Computed values

With HSE06, we obtain for a SnF3(001) slab [Fm-3m, #225] (8.7 Å thick) a computed bandgap of 5.1 eV.